When Rb2TlBi (space group P2_1/m, #11) is calculated with r2SCAN+rVV10, the mean Rb Bader volume is 34.2 Å^3, the mean Tl Bader volume is 49.0 Å^3 and the mean Bi Bader volume is 61.7 Å^3.